First-principles data

crystal, space group, functional, formation energy per atom [eV per atom]
In4GaP3Sb2, #160, r²SCAN, -0.2